Simulation summary

Calculations on SrNi2Pt3 in P6/mmm with r2SCAN yield a magnetic moment of 0.00 μB/atom.

With r2SCAN, we obtain for Rh12Pt2As7 in R-3 a magnetic moment of 0.00 μB/atom.

With r2SCAN+D4, we obtain for Sb3SeS3 in P-1 a magnetic moment of 0.00 μB/atom.

Calculations on Cs12As4Se11 in P1 with HSE06+D3 yield a magnetic moment of 0.00 μB/atom.

Calculations on SrCaCeIrO6 in P21 with r2SCAN+U yield a magnetic moment of 0.10 μB/atom.

Calculations on CdSiP2 chalcopyrite with HSE06 yield a magnetic moment of 0.00 μB/atom.

Calculations on ZnAl26As26Te in F-43m with r2SCANh yield a magnetic moment of 0.00 μB/atom.

With r2SCAN+rVV10, we obtain for ordered Ge0.5Si0.5 in P-6m2 a magnetic moment of 0.00 μB/atom.

Calculations on NiPd2Au2 in I4/mmm with r2SCAN+rVV10 yield a magnetic moment of 0.00 μB/atom.

With r2SCAN, we obtain for Ac5Si4 in Pnma a magnetic moment of 0.10 μB/atom.

Calculations on WO3 in Pnma with r2SCAN+U yield a magnetic moment of 0.00 μB/atom.

With r2SCAN+rVV10, we obtain for NaSnN in P63mc a magnetic moment of 0.00 μB/atom.

Calculations on Rh2Bi3I2 in R-3m with r2SCAN+D4 yield a magnetic moment of 0.00 μB/atom.

Calculations on Ni8SnP24 in Pm-3 with r2SCAN yield a magnetic moment of 0.00 μB/atom.

Calculations on Ac2AsSe in P4/mmm with r2SCAN yield a magnetic moment of 0.00 μB/atom.

Calculations on Co5MnAu6O12 in C2/m with HSE06 (remark: the magnetic order is undecided) yield a magnetic moment of 0.17 μB/atom.